Crystal & Method & Work of separation [J/m²] & Shortest distance across [Å] & Interface dipole [eV] \\
\hline
hexagonal Si₃N₄(0001) on top of cubic K₂O(111) & r2SCAN+rVV10 & 3.15 & 1.70 & 7.31 \\
I41/amd HfSiO4(110) on P63/mmc BaAgSb(10-10) & r2SCAN+rVV10 & 0.370 & 2.32 & 0.373 \\
trigonal MgO₂H₂(0001) on top of antifluorite Li₂O(111) & r2SCAN+rVV10 & 0.799 & 1.65 & -0.668 \\
cubic LiBr(110) on top of cubic Si(110), lattice match 4 & r2SCAN+rVV10 & 0.566 & 2.47 & -1.44 \\